| crystal | system | method | remark | initial-state O 1s binding-energy shift (relative to its element's mean in the defect-free film) [eV] | initial-state O 1s binding-energy shift (relative to the same atom without the defect) [eV] |
|---|---|---|---|---|---|
| In-Zn-O in the amorphous phase (In:Zn at. ratio 1:2) | O atom (bonded to 2 In and 2 Zn; 3.94 Å from the defect) (the higher in shift of 2 such) at an O vacancy holding two H (charge +2; as one H on metal and a hydroxyl; the missing O was bonded to 2 In and 2 Zn; nearest metals In at 2.1 Å, Zn at 2.1 Å, Zn at 2.4 Å, In at 2.8 Å and Zn at 3.0 Å) | r²SCAN | not checked against measurements; a learned potential made the glass; without the cell's charged background, about 0.2 eV higher per unit of positive charge; with the core hole its sign may differ | 0.03 | 0.09 |